Pd3CrO6 (space group Cmmm, orthorhombic) / r²SCAN / mean Bader charge on palladium atoms: 1.23 e / mean Bader charge on chromium atoms: 1.86 e / mean Bader charge on oxygen atoms: -0.93 e
NaMgIrH6 (space group P-43m) / r²SCAN / mean Bader charge on sodium atoms: 0.86 e / mean Bader charge on magnesium atoms: 1.72 e / mean Bader charge on iridium atoms: -0.28 e / mean Bader charge on hydrogen atoms: -0.38 e
WMnB (space group Pmma, orthorhombic) / r²SCAN / mean Bader charge on tungsten atoms: 0.72 e / mean Bader charge on manganese atoms: 0.29 e / mean Bader charge on boron atoms: -1.01 e
ZrHg3 (space group Pm-3m, cubic) / r²SCAN / mean Bader charge on zirconium atoms: 1.55 e / mean Bader charge on mercury atoms: -0.52 e
La2CuPtO6 (space group P21/m, monoclinic) / r²SCAN+U / mean Bader charge on lanthanum atoms: 2.16 e / mean Bader charge on copper atoms: 1.16 e / mean Bader charge on platinum atoms: 1.55 e / mean Bader charge on oxygen atoms: -1.17 e
SrInAl (space group Pnma, orthorhombic) / r²SCAN / mean Bader charge on strontium atoms: 1.30 e / mean Bader charge on indium atoms: -1.19 e / mean Bader charge on aluminum atoms: -0.11 e
IrCuGa2 (space group Cmme, orthorhombic) / r²SCAN / mean Bader charge on iridium atoms: -1.10 e / mean Bader charge on copper atoms: -0.03 e / mean Bader charge on gallium atoms: 0.56 e
ScTa4C5 (space group R-3m, rhombohedral) / r²SCAN / mean Bader charge on scandium atoms: 1.72 e / mean Bader charge on tantalum atoms: 2.04 e / mean Bader charge on carbon atoms: -1.98 e
Sr4Ca (space group C2/m, monoclinic) / r²SCAN / mean Bader charge on strontium atoms: 0.30 e / mean Bader charge on calcium atoms: -1.18 e
Ba3InRu2O9 (space group P-3m1, trigonal) / r²SCAN / mean Bader charge on barium atoms: 1.59 e / mean Bader charge on indium atoms: 2.02 e / mean Bader charge on ruthenium atoms: 1.96 e / mean Bader charge on oxygen atoms: -1.19 e
Pd2Au6Sn (space group P42/mnm, tetragonal) / r²SCAN / mean Bader charge on palladium atoms: -0.09 e / mean Bader charge on gold atoms: -0.13 e / mean Bader charge on tin atoms: 0.95 e
KCeCl5 (space group C2/c, monoclinic) / r²SCAN+rVV10 / mean Bader charge on potassium atoms: 0.89 e / mean Bader charge on cerium atoms: 2.20 e / mean Bader charge on chlorine atoms: -0.62 e
SrCaPtAu (space group Amm2) / r²SCAN / mean Bader charge on strontium atoms: 1.36 e / mean Bader charge on calcium atoms: 1.40 e / mean Bader charge on platinum atoms: -1.53 e / mean Bader charge on gold atoms: -1.23 e
LiAg2F4 (space group Fddd) / r²SCAN / mean Bader charge on lithium atoms: 0.91 e / mean Bader charge on silver atoms: 1.02 e / mean Bader charge on fluorine atoms: -0.73 e
Ti2Ta2VB6 (space group Cmmm, orthorhombic) / r²SCAN / mean Bader charge on titanium atoms: 1.38 e / mean Bader charge on tantalum atoms: 0.98 e / mean Bader charge on vanadium atoms: 1.29 e / mean Bader charge on boron atoms: -1.00 e
Zr3IrAu2Zn3 (space group P-62m) / r²SCAN / mean Bader charge on zirconium atoms: 1.60 e / mean Bader charge on iridium atoms: -1.43 e / mean Bader charge on gold atoms: -1.66 e / mean Bader charge on zinc atoms: -0.02 e